Calculated properties

## AgCdAlTe3 (Cm)
NEVPT2 results
Co²⁺ ⁴A_2 → ⁴T_1(F) transition energy: 0.67 eV
d–d excitation energy to the ⁴T_1(P) state of Co(II): 2.26 eV